First-principles data

Calculations on an As(Sn) center (site 2 of 4) in Sn8GeSi7 [P-4] (substitution level 1/16) with HSE06 hybrid DFT yield a calculated gap between the highest occupied and lowest unoccupied levels of 0.000 eV.
With GFN1-xTB (tight binding), we obtain for a neutral Vac(Si) center (site 8 of 12) in SnGeSi12 [R3m] (56-atom host supercell) a calculated gap between the highest occupied and lowest unoccupied levels of 0.000 eV.